Computed values

We ran LAK on r²SCAN geometries on an O atom (bonded to 3 In at 2.03 to 2.08 Å) in amorphous In-Zn oxide (In:Zn = 5:1) (defect-free, quenched sample 3) (remark: such values missed their lab check; a learned potential made the glass) and found that its oxygen-17 quadrupolar coupling C_Q is 4.95 MHz.
We ran hybrid DFT (HSE06) on Ru<sub>In</sub> in cubic Al3 In1 P4 (space group P-43m, No. 215) (chemically ordered alloy) and found that its photoluminescence linewidth at 300 K for recombination of a conduction-band electron with the defect in charge state +1 is 0.28 eV.
When the Y<sub>Zr</sub>-Si<sub>Zr</sub> associate in baddeleyite (zirconium(IV) oxide) (charge -1, C1 symmetry, local vibrational mode: the highest of 3) is calculated with DFT (r2SCAN) (remark: its lab check passed, but had no case like this), the harmonic wavenumber ν̃ is 919 cm^-1, the harmonic wavenumber for ²⁸Si → ³⁰Si isotopic substitution at the Si atom of the defect is 908 cm^-1 and the harmonic wavenumber after ¹⁶O → ¹⁸O isotopic substitution of one oxygen atom 1.64 Å from the defect's silicon is 912 cm^-1.
When a single Co adatom on Ru(0001) with Zr in a quarter of its top layer is calculated with RPBE (remark: not checked against measurements; the added element's arrangement is assumed), the adatom migration barrier for hopping in the most favourable direction is 0.960 eV.
We ran r²SCAN+rVV10 on benzotriazole adsorbed on bare monoclinic HfO2(-111) (non-dissociative adsorption, θ = 0.76 nm⁻²) (remark: at best metastable, as a reacted form is lower in r2SCAN+rVV10) and found that its Q<sub>Bader</sub>(adsorbate), net is 0.08 e and its E<sub>vac</sub>(after adsorption) − E<sub>vac</sub>(before adsorption) is -1.34 eV.
We ran ωB97M-V/SMD//B3LYP-D4 on TS1 for Si-Ge cleavage of Si(GeH<sub>3</sub>)(OH)<sub>2</sub>-GeH<sub>3</sub> (SiGe cluster model) by aqueous F⁻ (1 further explicit water, etchant at 1 mol/L, associative path; at this point: Si-F forms) and found that its Wiberg bond index of the Si–Ge bond to the leaving group is 0.90, its central Si atomic charge (IAO) is 1.18 e, its IAO atomic charge on the departing Ge atom is 0.15 e and its Si-F Wiberg bond order (forming bond) is 0.13.
When one added water molecule (whole or as two hydroxyls) in amorphous In-Ga-Zn oxide (In:Ga:Zn = 2:1:2) (at a site beside a void where it rests at charge 0 as two hydroxyls, with O bonded to Ga at 1.85 Å, Zn at 1.97 Å, and O bonded to Zn at 2.01 Å, In at 2.13 Å, Fermi level at the conduction band minimum, against water vapour) is calculated with DFT (r2SCAN) (remark: a learned potential made the glass; not checked against measurements, and a related check on crystals missed; without dispersion; one site in one model), the E<sub>form</sub>, charge state 0 is -1.13 eV.
We ran PBEsol on HSE06 geometries on the Si<sub>Ga</sub>-C<sub>O</sub> associate in beta-gallium sesquioxide (charge 0, spin 1/2, on the Ga site with 4 O at a mean 1.84 Å and the O site with 3 Ga at a mean 1.87 Å, about C1 symmetry, nucleus: Ga with 3 O at 1.86 to 1.91 Å and 1 C at 1.89 Å, 1.89 Å from the atom with the most spin) (remark: the isotropic part lacks core polarization) and found that its ⁶⁹Ga isotropic hyperfine coupling is -164 MHz and its b(⁶⁹Ga) (axial hf term, A∥ = a + 2b) is 5.54 MHz.
We ran HSE06 on r²SCAN geometries on a Zn atom (bonded to 5 O; 2.32 Å from the defect) at interstitial H (charge +1; as a hydroxyl; nearest metals Zn at 2.3 Å, Zn at 2.4 Å, Ga at 2.4 Å, Ga at 2.5 Å and In at 3.0 Å) in In-Ga-Zn oxide (amorphous, 2:3:1 metal atomic ratio) (remark: such values missed their lab check; a learned potential made the glass) and found that its electric quadrupole interaction constant C_Q(⁶⁷Zn) is 16.2 MHz.
When Co(CH<sub>2</sub>CHCH<sub>2</sub>)(CO)<sub>3</sub>/CoSi<sub>2</sub>(111) (Si termination, CH<sub>3</sub> precoverage 5.4 nm⁻²) (supercell area of 1.49 nm²) is calculated with optB88-vdW//rev-vdW-DF2 (remark: the same calculation in rev-vdW-DF2 missed its lab check on clean surfaces; the surface itself rearranges; it binds differently on the clean surface), the adsorption energy difference from the bare surface (positive if weaker) is -1.15 eV.
When Mn on Ge's site in rutile GeO2 (space group P42/mnm) is calculated with DD-RSH-CAM (remark: this method missed its lab check on levels), the zero-phonon line (ZPL) for electron capture at q = 0 is 2.66 eV, the lattice reorganization energy λ (e⁻ capture, initial q = 0) is 1.29 eV, the ⟨ħω⟩ (e⁻ capture, initial q = 0) is 94 meV, the HR factor S, lower limit (e⁻ capture, charge state 0) is 13.7, the classical activation energy for non-radiative electron capture by a centre of charge 0 is 0.37 eV and the photoluminescence peak energy for radiative recombination of a conduction-band electron with the defect in charge state 0 is 1.38 eV.
We ran B3LYP-D4/C-PCM with no outer waters on [Au(C<sub>3</sub>H<sub>3</sub>N<sub>2</sub>)<sub>2</sub>]⁻ in aqueous solution (linear, singlet, ligand bound by 2 ring N; ligand, in any protonation state: pyrazole) and found that its highest ν<sub>harm</sub> is 3255 cm^-1.
We ran r²SCAN+rVV10 on polar orthorhombic (Pca21) Hf0.5Zr0.5O2 with Sr on 3.12% of the cation sites and W on 3.12% of the cation sites (stress-free, one quasi-random Hf15Zr15SrWO64 cell, uniform polarization reversal through the tetragonal structure) and found that its mean displacement of the anion sublattice relative to the cation sublattice is 0.568 Å and its effective charge per anion over the polarisation reversal path is -1.96 e.
We ran r²SCAN+rVV10 on tetragonal SrTiO<sub>3</sub>(001) (TiO<sub>2</sub> termination), clean at the outset, carrying 7.4 adsorbed HCl per nm² (1.21 nm² supercell) (remark: a rebuilt layer, which a real surface needn't reach; from a provisional projection) and found that its initial mean ICOHP of intact Ti–O backbonds, surface Ti later bonded to 1 added Cl is -4.84 eV and its ICOHP_avg,after of retained Ti–O back bonds for surface Ti coordinated by 1 added Cl is -4.49 eV.
When a C atom (in CH3Zn; bonded to 3 H and Zn) of reacted ZnMe2 (split into CH3ClZn (with Cl from the slab, with no bond to the surface) and CH3 (on Si)) on Si(100)-(2×1), with one Cl on each dimer atom (coverage 0.85 per nm²) is calculated with PBEsol ΔSCF on r²SCAN+rVV10 geometries (remark: its lab check passed, but had no case like this; other products may be lower), the C 1s BE (vs. E<sub>vac</sub> of the adsorbate-free surface, one-point calibration to experiment) is 289.25 eV.
When CuZn (space group Pm-3m) (in tension along [100], other stresses relaxed) is calculated with DFT (r2SCAN), the stored elastic energy at 1% elongation is 0.1 meV per atom, the stored elastic energy at 2.5% elongation is 0.6 meV per atom, the stored elastic energy at 3.1% elongation is 0.9 meV per atom, the stored elastic energy at 3.8% elongation is 1.3 meV per atom, the stored elastic energy at 4.4% elongation is 1.7 meV per atom and the stored elastic energy at 5% elongation is 2.1 meV per atom.